DFT results

An H atom (neighbours Ga at 1.59 Å (which has 3 O), Zn at 1.98 Å (3 O); nearest O at 2.82 and 2.84 Å) at an O vacancy holding one H (charge +1; as H on metal; the missing O was bonded to 2 Ga and 1 Zn; nearest metals Ga at 1.8 Å, Zn at 2.0 Å, Ga at 2.7 Å, Zn at 3.1 Å and Zn at 3.6 Å) in InGaZnO₄ in a low-density amorphous state at 5.24 g/cm³ was studied in LAK on r²SCAN geometries (remark: such values missed their lab check, which had only other elements; a learned potential made the glass), where its ²H quadrupole coupling constant C_Q equals 0.074 MHz and its asymmetry parameter of the nuclear quadrupole interaction equals 0.18.

The reaction Si-O + NH3 → Si-NH2 + H-O of one molecule with one Si-O bond in a-SiO₂ (site selected as typical, Si–O distance 1.63 Å, first shell of 4 O for the attacked Si and 2 Si for the leaving O, Si–O–Si = 126°) was studied in rev-vdW-DF2 on r²SCAN+rVV10 geometries (remark: not checked against measurements; a learned potential made the glass; other bonds change too), where its relative energy ΔE of the reactant complex (free gas + empty glass = 0) equals -0.17 eV.

surface-bound CH₃ on the (0001) facet of ruthenium (1.02 nm² of surface per periodic cell) was studied in r²SCAN+rVV10//rev-vdW-DF2, where its average E_ads at 1.0 adsorbates/nm², negative for exothermic adsorption equals -2.46 eV, its average E_ads at 2.9 adsorbates/nm², negative for exothermic adsorption equals -2.42 eV, its average E_ads at 3.9 adsorbates/nm², negative for exothermic adsorption equals -2.40 eV, its average E_ads at 5.9 adsorbates/nm², negative for exothermic adsorption equals -2.29 eV, its average E_ads at 6.9 adsorbates/nm², negative for exothermic adsorption equals -2.24 eV and its average E_ads at 7.9 adsorbates/nm², negative for exothermic adsorption equals -2.20 eV.